Formula	Symmetry	Method	Mean atomic volume [Å^3/atom]
ordered In0.75Al0.25P0.75Sb0.125As0.125	Cm, #8	DFT-PBEsol	25